DFT results

crystal	method	energy referenced to the starting point [eV]
Si: silicon with 1 F and 1 Sn added, and 3 Si removed, in charge state −1, structure 0fb95c	PBEsol	-1.44
HfO2: monoclinic HfO2 with 3 C and 1 Ti added, and 1 Hf and 1 O removed, in charge state +2, structure 33a6e0	PBEsol	-2.00
SiO2: α-quartz with 2 C, 1 N and 1 H added, and 2 Si removed, structure d53af6	PBEsol	-0.23